Simulation summary

At the r2SCAN+rVV10 level, VPdO<sub>4</sub> in I4<sub>1</sub>md shows an average volume per atom of 10.2 Å³ per atom.
According to r2SCAN meta-GGA, LaCo2AsN in Cmcm has an average volume per atom of 14.6 Å³ per atom.